First-principles data

Task: estimate the HSE06 (relaxed in HSE06) result for H_O in a-SnZnO (Sn:Zn = 2:1) (EF at the CBM, chemical potentials referenced to ½O₂ and ½H₂) (remark: a learned potential made the glass; not checked against measurements).
Answer: site-to-site standard deviation of the formation energy in charge state +1 0.42 eV

Q: What does r2SCAN give for niobium mononitride (NbN) (space group Fm3̄m) (constant hydrostatic P = −2 GPa, tension ∥ [111], other σij relaxed, σ and ε referenced to the state under P alone) (remark: in r2SCAN the structure is unstable, or nearly so, even before it's strained)?
A: The true tensile stress at 15% strain is 25.2 GPa, the true tensile stress at 17.5% strain is 32.2 GPa, the true tensile stress at 20% strain is 40.0 GPa, the true tensile stress at 22.5% strain is 48.1 GPa, the true tensile stress at 25% strain is 56.2 GPa and the true tensile stress at 27.5% strain is 63.8 GPa.

Q: What does rev-vdW-DF2 give for an ordered monolayer of the phosphonic acid C18H39O3P (R-PO(OH)2 → RPO3H* + ½ H2, R = octadecyl) on bare Ru(0001) (remark: this kind of calculation missed its lab check)?
A: The surface density that minimises the energy per adsorbed molecule (3.17, 3.97 and 4.54 compared) is 4.54 molecules/nm².

Q: What does rev-vdW-DF2 give for the reaction Rh(CH2CHCH2)(CO)2* + H* → Rh(CO)2* + CH3CHCH2* on Rh(100) (remark: this method missed its lab check; the saddle is only one stage's, and another may be higher; DFT didn't follow the whole path)?
A: The ETS − EIS, with the reactants adsorbed separately as the initial state is 0.79 eV.

Q: What does r2SCAN give for one bromine atom introduced into the amorphous W₂N structure (in one cell, at the most stable site, with nearby atoms W 2.59, W 2.59, N 2.84, N 2.90, N 2.95, N 2.96, W 2.97 Å away) (remark: a most stable site has a host atom moved to another place, and a lower one may have been missed; a learned potential made the glass)?
A: The lowest of the three Br vibrational frequencies with host atoms fixed is 148 cm⁻¹, the second-highest of the three vibrational frequencies of Br in the frozen host is 186 cm⁻¹ and the ν_max of the three Br modes (host fixed) is 192 cm⁻¹.

Q: What does r²SCAN+rVV10//rev-vdW-DF2 give for hfac adsorbed on Ir(100) (hfac: hexafluoroacetylacetonate) (remark: the same calculation in rev-vdW-DF2 missed its lab check)?
A: The E_f (vs. H₂O(g), CH₄(g), HF(g), H₂(g)) is 8.08 eV.

Q: What does HSE06 give for Gd substituting for Al (Gd_{Al}) in In₃AlAs₄ (space group P4̄3m) (ordered compound, μi set to the pure elements) (remark: the guest's 4f shell is frozen; not checked against measurements)?
A: The formation energy (EF = Eg/2) is -0.58 eV, the ground-state defect charge for EF − EV = Eg/2 is 0.00 e and the E_f(q = 0, EF = E_VBM) is -0.58 eV.

Q: What does HSE06 give for a missing O atom paired with Si substituting for Hf (V_{O}–Si_{Hf}) in m-hafnium dioxide (O sublattice position coordinated by 3 Hf atoms, mean separation 2.08 Å, total spin magnetization 0 μB (charge state -2), 1 μB (charge state -3), metastable state of the -2 defect) (remark: it has rearranged away from the named sites; one charge is never the lowest (negative U))?
A: The ΔQ (-2/-3) is 4.55 amu^½ Å and the ΔR_max between charge states -2 and -3 is 0.49 Å.

Q: What does PBEsol on HSE06 geometries give for Rh substituting for Ga (Rh_{Ga}) in beta-gallia (space group C2/m) (charge +1, spin 1/2, on the Ga site with 6 O at a mean 2.00 Å, about Cs symmetry, nucleus: Ga with 6 O at 1.92 to 2.10 Å, 3.08 Å from the atom with the most spin, mean of 2 alike)?
A: The ⁶⁹Ga nuclear quadrupole coupling eQV_zz/h is 12.1 MHz and the local spin population from Voronoi analysis is -0.001 electrons.

Q: What does r2SCAN give for Ni substituting for In (Ni_{In}) in InAlP₂ (space group P4̄m2)?
A: The unpaired-spin count for q = -1 is 2, the unpaired-spin count for q = -2 is 1, the on-site magnetic moment of Ni in the -1 charge state, integrated over the PAW sphere is 1.23 μ_B and the on-site magnetic moment of Ni in the -2 charge state, integrated over the PAW sphere is 0.75 μ_B.

Q: What does LAK on r²SCAN geometries give for an In atom (neighbours O at 2.06, 2.12, 2.14 and 2.37 Å; nearest metal Zn at 2.80 Å; 1.93 Å from the defect) with the most spin in its sphere at an O vacancy with one H 3.1 Å away (charge 0; as H on metal; the missing O was bonded to 2 Ga and 1 Zn; the metals nearest to the vacant site are In at 1.9 Å, Zn at 2.2 Å, Ga at 2.7 Å, In at 3.0 Å and Ga at 3.1 Å) in a-InGaZnO (In:Ga:Zn = 1:1:2) (remark: not checked against measurements; a learned potential made the glass; it may ionize in a larger cell; the isotropic part lacks core polarization; this form is never the stable one in HSE06)?
A: The isotropic hyperfine interaction with the indium-115 nucleus is 4163 MHz, the principal ¹¹⁵In hyperfine coupling constant of least magnitude is 4076 MHz, the intermediate-magnitude principal value of the ¹¹⁵In hyperfine tensor is 4083 MHz and the ¹¹⁵In hyperfine interaction along the principal axis of strongest coupling is 4331 MHz.

Q: What does RPBE on r²SCAN geometries give for In diffusion via vacancies in ruthenium monoaluminide (RuAl) (space group Pm3̄m) (Ru sublattice, paired with V_Ru, rich limits at the elemental references or the onset of spontaneous vacancy formation, other compounds not considered) (remark: the same calculation in r2SCAN missed its lab check; an upper bound; diffusion in real samples may be far faster)?
A: The Q with thermal equilibrium vacancies (Ru-rich limit) is 3.65 eV and the Q with thermal equilibrium vacancies (Al-rich limit) is 2.38 eV.

Q: What does PBEsol give for grain boundary diffusion of F along the Σ5 (310)[001] symmetric tilt grain boundary in fcc Cu (remark: the same calculation in r2SCAN missed its lab check)?
A: The substitutional F energy relative to the most stable F site there is 0.00 eV, the energy of the F–vacancy pair on the Cu lattice sites above the F ground-state configuration there is 0.52 eV and the energy difference between interstitial F and the most stable state of F there is 0.16 eV.

Task: estimate the PBEsol ΔSCF on HSE06 geometries result for an In atom (bonded to 5 O at 2.06 to 2.34 Å; 5.3 Å from the defect's centre; 7.0 Å into the amorphous In3GaZn2O8 from the other interface) at an O vacancy with added N (charge +4; spin moment 1 μB; 6.9 Å into the amorphous In3GaZn2O8 from the interface) in a stack of amorphous Al₂O₃ film on amorphous In₃GaZn₂O₈ (remark: atoms' shifts narrowly missed their lab check; one small model of the interface; the mean of any spin-split line; includes a wider rearrangement of the stack; an unsure alignment; atoms move off their sites).
Answer: ΔBE (In 3d, same atom, with defect minus without) 0.77 eV

Q: What does PBEsol + non-self-consistent spin-orbit coupling on rescaled r²SCAN geometries give for a free-standing 1.32 nm thick (110) film of Os2Al3 (space group I4/mmm) (6 atomic layers, 300 K, current along [1-1-1]) (remark: not checked against measurements)?
A: The ballistic conductance per unit width G/W is 5.27 G₀/nm, the Sharvin conductance per unit cross section GSh/A is 0.310 ×10¹⁵ S/m², the ballistic conductance per area normalized to the bulk value is 1.07 and the electrical conductivity normalized to the bulk value for the same constant relaxation time is 0.637.

Task: estimate the HSE06 result for C on Si's site next to interstitial Cl in diamond cubic Si (space group Fd-3m) (net spin 1 μB at charge 0 and 0 μB at charge -1, in a metastable form at charge 0) (remark: it has rearranged away from the named sites; such barriers missed their lab check, and real ones can be far lower).
Answer: electron capture barrier Eb (classical, CCD, initial charge state q = 0) 0.02 eV, Marcus barrier for conduction-band electron capture by the 0 charge state 0.01 eV and Marcus barrier height for hole trapping at the defect with charge -1 0.59 eV

Q: What does r²SCAN+rVV10 give for the ligand transfer F* + GeCl4 → Cl* + GeFCl3, which hands Cl to a top Zn atom (originally bonded to 5 F) on ZnF₂(110) surface (lateral cell area of 1.65 nm²)?
A: The Cl-Zn distance of the newly formed bond in the product is 2.59 Å.

Q: What does r2SCAN give for a missing Al atom paired with the C interstitial (V_{Al}–Cᵢ) in Al₅W (space group P6₃22) (vacancy at the 2b Wyckoff position of Al)?
A: The Ω_rel (supercell size: 216 sites) is 3.2 Å³, the distance from the point-defect atom to the closest aluminum atom is 1.96 Å and the C defect to vacant-site-center distance is 1.89 Å.

Task: estimate the RPBE//rev-vdW-DF2 result for atomic H adsorbed on Si-terminated NbSi2(10-12) precovered with 9.8 H per nm² (1.53 nm² cell) (remark: the same calculation in rev-vdW-DF2 missed its lab check on clean surfaces).
Answer: H₂(g)-referenced formation energy -0.10 eV and change in adsorption energy relative to the clean surface (positive = weaker binding) 0.22 eV

Task: estimate the LAK on r²SCAN geometries result for an O atom (bonded to 2 In and 1 Ga; 3.39 Å from the defect) at an O vacancy with one H 4.4 Å away (charge +1; as H on metal; the missing O was bonded to 1 In and 2 Ga; the metals nearest to the vacant site are Ga at 2.1 Å, Ga at 2.5 Å, In at 2.7 Å, In at 3.1 Å and Ga at 3.2 Å) in amorphous In-Ga oxide (In:Ga = 2:1) (remark: such values missed their lab check; a learned potential made the glass).
Answer: ¹⁷O quadrupole coupling C_Q (eQV_zz/h) 5.03 MHz

Q: What does HSE06 give for Ni substituting for Ti (Ni_{Ti}) in rutile titania (space group P4₂/mnm) (charge -2, spin 1, about D2h symmetry, nucleus: O with 2 Ti at 1.86 to 1.87 Å and 1 Ni at 2.05 Å, 2.05 Å from the atom with the most spin, mean of 4 alike)?
A: The principal component of A(¹⁷O) with the smallest absolute value is -15.1 MHz, the ¹⁷O HFC principal value Aii (second largest in magnitude) is -15.4 MHz, the principal component of A(¹⁷O) with the largest absolute value is -26.5 MHz and the core-polarisation term of the isotropic ¹⁷O HFCC is 2.31 MHz.

Task: estimate the r²SCAN ΔSCF on r²SCAN+rVV10 geometries result for a C atom (in C5H12CuNO; bonded to 3 H and N; 1.3 Å above the adsorbate-free surface's top heavy atom) of the adsorbed product of the step O-H* + Cu(dmap)2 → O-Cu(dmap)* + Hdmap (dmap = 1-dimethylamino-2-propoxo) on (101) surface of α-cristobalite SiO₂ with a single-silanol density of 4.9 nm⁻² (adsorbed at an areal density of 0.61/nm²) (remark: its lab check passed, but had no case like this; the product may have lower forms).
Answer: C 1s core-level binding energy (CLBE, from the surface's pre-adsorption vacuum level, aligned to one measured peak) 291.73 eV

Task: estimate the HSE06 result for Sn at a substitutional site paired with N at a substitutional site (Sn_{C}–N_{C}) in carbon (C) (space group Fd3̄m) (Q = 0, S = 1/2, point group ~Cs).
Answer: net unpaired spin on all carbon atoms combined 0.80 electrons, net unpaired spin on all nitrogen atoms combined 0.19 electrons and net unpaired spin on all tin atoms combined 0.01 electrons

Task: estimate the RPBE//r²SCAN+rVV10 result for the reaction CaCl2* + pyridine(g) → CaCl2(py)* (py = pyridine) at a top Ca atom (originally bonded to 5 O) on adsorbate-free CaO(100) (lateral cell area of 1.37 nm²) (remark: not checked against measurements; a state may be metastable).
Answer: reaction energy of the ligand's uptake -0.18 eV

Task: estimate the HSE06 on r²SCAN+rVV10 geometries result for polar o-phase (Pca21) ZrO₂ containing uncompensated O vacancies at a site concentration of 1.56% ((001) film, +2% biaxial strain, Zr₃₂O₆₃ supercell, uniform polarization reversal via the tetragonal phase).
Answer: computed energy gap (at the transition state) 2.26 eV

Q: What does RPBE give for Ga solute atom at the [11̄0]-axis Σ3 symmetric tilt CSL boundary on the (111) plane of bcc Mo (areal solute density 1/0.69 nm⁻²) (remark: only its sign in r2SCAN was checked against measurements)?
A: The Rice-Wang strengthening energy per solute atom (positive = strengthening, negative = embrittling), solute in its most stable site on either fracture surface is -0.85 eV.

Task: estimate the PBEsol with a finer k-mesh on r²SCAN+rVV10 geometries result for a shorted capacitor of polar (Pca21) Hf0.5Zr0.5O2 (001) between Mo(110) electrodes (8 cation planes thick, ordered alloy, bcc Mo strained to fit the film, abrupt single-domain model, polarization counted from cubic fluorite, with Nb in place of the metal of the electrode's first plane at its top interface, at the bottom electrode) (remark: the same calculation in r2SCAN+rVV10 missed its lab check; includes any change in the interface's bonding).
Answer: switching-induced shift of the electron injection barrier (P away from minus toward the electrode) -0.07 eV

Task: estimate the r²SCAN+rVV10 result for a single Al adatom at a close-packed step of Ta(110) (remark: this method missed its lab check on metal adatoms; the slab's magnetism may be an artefact).
Answer: adatom adsorption energy at the lower step edge, referenced to the isolated atom (negative if bound) -4.792 eV

Task: estimate the HSE06 on r²SCAN geometries result for an O atom (bonded to 3 Ga and 1 Zn at 1.81 to 2.31 Å) in amorphous Ga-Zn mixed oxide with a molar Ga-to-Zn ratio of 5:1 (undefected host, quenched structure no. 4) (remark: such values missed their lab check; a learned potential made the glass).
Answer: ¹⁷O quadrupole coupling C_Q (eQV_zz/h) -3.74 MHz

Q: What does PBEsol give for the band of the In-O stretch of O bonded to two Ga and In (mixed with the Ga-O stretch of O bonded to two Ga and In; skeletal bend at Ga bonded to five O; one mode per cell) at the reacting site before the step O-GaMe2* + H2O → O-GaMe(OH)* + CH4 (earlier: GaMe3 binds at O-H and loses Me as CH4) on amorphous InGaZnO₄ with 6.9 OH/nm² (lateral cell size 1.2 nm²) (remark: not checked against measurements; one small patch, and a learned potential made the glass; noisy force constants)?
A: The IR band intensity per simulation cell (electric field along the surface normal) is 110 km/mol.

Task: estimate the HSE06 result for interstitial Zn in rhombohedral Bi2Se3 (space group R-3m) (with the pure elements as reservoirs) (remark: a lower state may be missing; not checked against measurements).
Answer: formation energy (EF = Eg/2) -0.91 eV, ground-state defect charge for EF − EV = Eg/2 2 e and E_f(q = +2, EF = E_VBM) -1.75 eV

Q: What does harmonic transition-state theory on RPBE//rev-vdW-DF2 give for the reaction TiI4* → TiI3* + I* on Al-terminated Al3Ti(110) precovered with 3.6 CH3CH(CH2)CH3 per nm² (1.4 nm² cell) (remark: it may split as it lands; may be too fast, as any rise to the separated fragments isn't counted; the reactant is unbound in this method, so this means little)?
A: The log10 of the forward rate coefficient in s⁻¹ at 200 °C is 0.0, the log10 of the forward rate coefficient in s⁻¹ at 300 °C is 2.2 and the log10 of the forward rate coefficient in s⁻¹ at 400 °C is 3.7.